Simulation summary

Q: What does r2SCAN+rVV10 give for the reaction AsH2C(CH3)3(g) → AsHC(CH3)3* + H* (dissociative adsorption; AsHC(CH3)3 goes to the In atom and H to the P atom) at two top atoms that surface each other across a trough (bare In and bare P) on bare InP (110) surface (periodic cell with a 1.47 nm² cross section)?
A: The final-state As–In bond length (new bond) is 2.64 Å and the final-state H–P bond length (new bond) is 1.42 Å.